A (11-20)-oriented surface of Cl6 Cs1 Hg1 In1 (P312) (13.5 Å thick film) was studied in HISS, where its computed smallest direct gap equals 4.947 eV.

A P_{Mg} center in antifluorite magnesium germanide (Fm-3m) (1 out of 16) was studied in PBEsol (remark: doubtful), where its substitution energy equals 1.77 eV.